First-principles data

C₂MoTa (space group P4/mmm, #123); DFT (LDA) (remark: doubtful: it includes the strain energy of another functional's geometry); energy of formation: -0.28 eV/atom
Ir3CoAl6 (space group P3m1); DFT (PBE); density of states within about 0.2 eV of the Fermi level: 0.578 states/eV per atom
ordered MoReS₂.₅Se₁.₅ (space group Pm, #6), +0.8% [010] uniaxial strain; PBE+D3(BJ); volume: 18.0 Å³/atom
Cs2CdSnBr5Cl (space group Amm2), at 4 GPa; revPBE; computed band gap: 0.20 eV
ordered Zr₀.₄Ti₀.₆N (space group I4/mmm, #139), biaxial ε∥ = +1.5%, (001) plane; PET-MAD-S 1.6 (machine-learned potential); energy relative to the unstrained cell: 8.258 meV/atom; mean in-plane stress, positive in tension: 7.951 GPa
As₂BiMg₆Sb (space group Ama2, #40); DFT (PBE) (remark: doubtful: the gap is so narrow that the bands may be inverted); hole mass (harmonic mean over directions): 0.172 m_e
AlGa₃In₂N₆ (space group Cm, #8), uniaxial [100] strain of +1.5%, laterally clamped; GFN1-xTB (tight binding); energy relative to the unstrained cell: 1.458 meV/atom; uniaxial stress, positive in tension: 2.161 GPa
Cu₃Sn (space group P6₃/mmc, #194), +1.5% [1-100] uniaxial strain; DFT (PBEsol) (remark: doubtful: the k-mesh, or the interpolation on it, may be too coarse; without LO-TO splitting); top optical phonon: 229 cm-1
Ag₃Nb (space group Pm-3m, #221); DFT (r2SCAN); computed band gap: 0.00 eV
TaNbCN (space group P3m1); PET-OMAD-S (machine-learned potential); energy of formation: -0.85 eV/atom
EuHfKO₆W (space group F-43m, #216), at 4.5 GPa; DFT (PBEsol); lattice constant a: 7.962 Å; density: 8.545 g/cm³; mean distance to the nearest neighbour: 2.123 Å; shortest distance from Hf to its first shell of neighbours: 2.045 Å; longest distance from Hf to its first shell of neighbours: 2.045 Å; change in volume: -2.213 %
ordered In₀.₂₅Al₀.₇₅N (space group Pm, #6), biaxial ε∥ = +3%, (001) plane; PET-OMat-S (machine-learned potential); volume: 12.3 Å³/atom